First-principles data

Within LC-ωPBE-D3(BJ)/SMD//B3LYP-D4, the aqueous cleavage of the In-N bond of In(OH)2(H2O)-NHIn(OH)2(H2O) (a cluster model of InN) by HCl (3 further explicit waters, etchant at 1 mol/L, its parts already together, a path on which the metal first binds the new group) (remark: this method missed its lab check; the metal has fewer neighbors than in many solids, so may react far more easily than its film; the metal may hold too few waters; ωB97M-V's barriers on metals are below measured ones; forms with a further bridge, which can be much lower, were left out) is found to have a free energy of activation ΔG_act (25 °C, max. rise from reactants or any prior minimum) of 60.9 kJ/mol and a log10 of the per-bond transition state theory rate in s⁻¹ at 25 °C with 1 M preformed etchant complex of 2.1.

the aqueous cleavage of the Ge-O bond of Ge(OH)3-OGe(OH)3 (a cluster model of GeO2) by HF2⁻ (1 further explicit water, etchant at 1 mol/L, associative path) was studied in ωB97M-V/SMD//B3LYP-D4 (remark: this method missed its lab check; with so few waters the barrier may be far off), where its free energy of activation ΔG_act (25 °C, max. rise from reactants or any prior minimum) equals 21.8 kJ/mol, its log10 of the Eyring rate constant per bond (s⁻¹) at 25 °C and 1 M etchant equals 9.0 and its decimal logarithm of the second-order Eyring rate coefficient per bond in dm³ mol⁻¹ s⁻¹ at 25 °C and infinite dilution equals 9.6.